tantalum palladium sulfide TaPdS2 in R-3m by PET-OMat-S (machine-learned potential) => shear modulus (Hill average) 35.66 GPa, Young's modulus (Hill average) 95.47 GPa, elastic constant C11 129.7 GPa, elastic constant C12 44.40 GPa, elastic constant C13 76.24 GPa, elastic constant C33 340.8 GPa
Bi2OSe2 in C2/m by MACE-MPA-0+D3(BJ) (machine-learned potential) => volume 24 Å³ per atom